Simulation summary

Crystal	Space group	Case	Functional	Remark	γ_surf [J/m²]
Sc6PtTe2(10-10)	P-62m	13.4 Å thick film	DFT-PBEsol	-	0.96
LaZnSi(11-20)	P-6m2	23.0 Å thick film	hybrid DFT (HSE06)	doubtful: it includes the strain energy of another functional's geometry	1.35
Ba3O2(110)	I41md	5.5 Å thick film	optB88-vdW	doubtful: it includes the strain energy of another functional's geometry	0.61
Ba2InPbP(010)	P21/m	4.7 Å thick film	r2SCAN+SOC	doubtful: it includes the strain energy of another functional's geometry	0.49
Zr2Pt2Ga(100)	C2/c	13.3 Å thick film	HSEsol	doubtful: it includes the strain energy of another functional's geometry	2.18
Au2Sn3(10-11)	R-3c	8.8 Å thick film	DFT (r2SCAN)	-	0.47
Hf2Ni2Sn(100)	P42/mnm	10.5 Å thick film	DFT-PBEsol	-	2.12
Nb2CP MAX phase(11-20)	-	6.5 Å thick film	DFT (r2SCAN)	-	2.54
LaYAgZn(110)	F-43m	15.5 Å thick film	DFT (LDA)	doubtful: it includes the strain energy of another functional's geometry	1.02
BaBi2O6(10-11)	P-31m	14.8 Å thick film	DFT (r2SCAN)	-	0.70
La5NS4(010)	R-3m	7.9 Å thick film	HISS	doubtful: it includes the strain energy of another functional's geometry	1.06
PtPd8Sn2(001)	Immm	11.8 Å thick film	DFT-PBEsol	-	1.59
TaNi7As2(100)	I4/mmm	5.5 Å thick film	hybrid DFT (HSE06)	doubtful: it includes the strain energy of another functional's geometry	1.70
TaW4Mo	P-3m1	(10-10) surface, 11.7 Å film	r2SCAN+D3(BJ)-ATM+SOC	-	4.04
SnHgS2(11-20)	P-3m1	3.6 Å thick film	hybrid DFT (HSE06)	-	0.09
Ag2ClBr	I-42d	(110) surface, 4.2 Å film	PET-MAD-S 1.6 (machine-learned potential)	-	0.13
Sc3Se(001)	Cmcm	16.9 Å thick film	DFT-PBEsol	-	1.55
Cs2RbAsF6(110)	Fm-3m	13.3 Å thick film	r2SCAN-L	doubtful: it includes the strain energy of another functional's geometry	0.23
PdNi2B(010)	Cmcm	8.3 Å thick film	optB88-vdW	doubtful: it includes the strain energy of another functional's geometry	2.02
VMo4(0001)	R-3m	8.9 Å thick film	DFT-PBEsol	-	3.44
Ca3Mg2In2(100)	Immm	9.3 Å thick film	HSE12s	doubtful: it includes the strain energy of another functional's geometry	0.61
MgPdGa(10-10)	P-62m	14.9 Å thick film	vdW-DF-cx	doubtful: it includes the strain energy of another functional's geometry	1.38
BaSrPt	P3m1	(11-20) surface, 8.8 Å film	rev-vdW-DF2	doubtful: it includes the strain energy of another functional's geometry	0.61
Fe3Pt2Ni5(110)	P4/mmm	5.5 Å thick film	DFT-PBEsol	-	2.48